First-principles data

With B3LYP-D4/C-PCM with no outer waters, we obtain for aqueous-phase [MoO$_2$(C$_2$O$_4$)(OH)(H$_2$O)]− (distorted octahedral, singlet, ligand bound by 2 carboxyl O; ligand, in any protonation state: oxalate) a shortest distance from Mo to a coordinated carboxyl O atom of 2.073 Å, a longest bonded Mo–O(carboxy) distance of 2.166 Å, a shortest bond length from Mo to oxo of 1.701 Å, a longest bond length from Mo to oxo of 1.708 Å, a Mo–O(hydroxide) bond distance of 1.904 Å and a d(Mo–OH2) of 2.444 Å.
With LDA on r2SCAN+rVV10 geometries, we obtain for the short-circuited W(110)/Pca2_1-Hf$_{0.5}$Zr$_{0.5}$O$_2$(001)/W(110) heterostructure (8-cation-plane ordered alloy film, W (bcc) strained to match, abrupt contacts, down-polarized single-domain state, P vs. cubic fluorite, top contact with 1/2 added O per terminal cation) (remark: not checked against measurements; includes any change in the interface's reconstruction) a formation energy of the O-rich interface from the stoichiometric one, referenced to O$_2$ at 0 K without correction of -4.31 eV per O added.
Calculations on a Zn atom (bonded to 5 O; 2.54 Å from the defect) at an O vacancy (charge +2; the missing O was bonded to 2 In and 2 Zn; nearest metals In at 2.4 Å, Zn at 2.4 Å, Zn at 2.5 Å, In at 2.7 Å and Ga at 3.4 Å) in InGaZnO$_4$ in a low-density amorphous state at 5.24 g/cm³ with DFT (r2SCAN) (remark: such values missed their lab check; a learned potential made the glass) yield a zinc-67 quadrupolar coupling C_Q of 20.4 MHz and an asymmetry η$_Q$ of the quadrupole coupling tensor of 0.22.
With transition-state theory on rev-vdW-DF2//r2SCAN+rVV10, we obtain for the reaction [CH3O3S]* + HfCp(NMe2)3 → NMe2* + [CH3O3S]Hf(C5H5)(NMe2)2* (HfCp(NMe2)3 = (cyclopentadienyl)tris(dimethylamido)hafnium) at a full inhibitor layer of methanesulfonic acid (bound by MeSO3H + OH* → CH3SO3* + H2O; 4.2 per nm²) on OH-terminated amorphous HfO$_2$ (6.7 OH nm⁻²) (A = 1.19 nm², P = 10 Pa) (remark: not checked against measurements; from a constrained structure, not a true saddle; in the adsorbed product the ligand only bridges to the surface; one patch of a glass that a learned potential made; other bonds change too; the product can fall back, so it assumes a further step that takes 1 s; with estimated vibrations) a log10(r$_{net}$ / s⁻¹) per site at 150 °C, competing reactions neglected of -24.1, a log10(r$_{net}$ / s⁻¹) per site at 250 °C, competing reactions neglected of -21.0 and a log10(r$_{net}$ / s⁻¹) per site at 350 °C, competing reactions neglected of -20.3.
With PBE0-D3(BJ)/SMD//B3LYP-D4 with no outer waters, we obtain for the aqueous ligand substitution [TiCl$_5$(H$_2$O)]⁻ + Cl⁻ → [TiCl$_6$]²⁻ + H$_2$O (remark: the same calculation in ωB97M-V/SMD missed its lab check; the method's mean absolute error on like measurements is 8.8 log units) a log stability constant (log₁₀ K) at 25 °C of 2.5.
With r2SCAN+rVV10, we obtain for a neutral Ga atom on Si's site in Si(001)-(2×1)-Cl surface (A = 2.36 nm² per surface cell) (remark: this method missed its lab check) a segregation energy to the 6th atomic layer from the 9th (negative = energetically favored) of -0.01 eV and a segregation energy from the ninth atomic layer to the top atomic layer, with that site's Cl gone to the gas as ½ Cl2 (negative if favourable) of 1.55 eV.
With HSE06+rVV10 on r2SCAN+rVV10 geometries, we obtain for one Ni atom on unsupported monolayer h-BN with one missing B atom (remark: not checked against measurements; leaving the opening costs more) a permeation barrier across the sheet, referenced to the landing site of 0.86 eV.
With scalar-relativistic ωB97M-V, we obtain for an isolated pair of neutral I and Au atoms (lowest electronic state found, head-on collision, by centre-of-mass energy) (remark: not checked against measurements) a r$_{min}$(E = 1000 eV) of 0.775 Å and a r$_{min}$(E = 3000 eV) of 0.570 Å.
Calculations on an unsupported (001) nanosheet comprising 8 cationic layers of t-ZrO$_2$ (P42/nmc) (indexed with a = 3.6 Å, b = 3.6 Å, c = 5.2 Å, coverage of 2 H$_2$O per 26 Å² on each surface) with r2SCAN+rVV10 (remark: not checked against measurements; it may have no barrier to the lower form; sensitive to the arrangement of H; only metastable) yield an absolute difference in E$_{vac}$ between the top and bottom surfaces of 0.01 eV and an ionisation energy minus that of the adsorbate-free film (taken from the bulk valence band edge, mean of both sides) of -1.29 eV.
Calculations on the reaction SiH3* → SiH2* + H* (further dissociation; following SiH4 → SiH3* + H*; the grafted Si is bonded to three Ru of the surface) on clean (0001) surface of Ru (A = 1.01 nm² per surface cell) with rev-vdW-DF2//r2SCAN+rVV10 (remark: not checked against measurements; other bonds change too) yield an activation barrier from the start of the path of 0.01 eV and a ΔE‡_rev of 0.14 eV.
Calculations on F-atom loss on electron ionization of gaseous CH$_2$FCHF$_2$ (products: CH$_2$FCHF⁺ + F + 2 e⁻) (parent molecule: 1,1,2-trifluoroethane) with B2GP-PLYP-D3(BJ)//ωB97X-D3(BJ) (remark: this method's mean absolute error is over its lab check's limit) yield a 0 K thermochemical threshold energy of 13.47 eV.
Calculations on the oxidation of the Ge–H bond in the Ge cluster model GeH(GeH$_3$)$_2$-H by HOCl in aqueous solution (oxidation in a single elementary step, 1 molar etchant, 3 more waters included explicitly) with B3LYP-D4/C-PCM (remark: this method missed its lab check; B3LYP-D4 and ωB97M-V disagree, so the saddle may be misplaced; ωB97M-V's barriers for Ge and SiGe are far above those from measured etch rates) yield a Gibbs free energy increase at 25 °C between the two points that define the ωB97M-V barrier of 80.2 kJ/mol.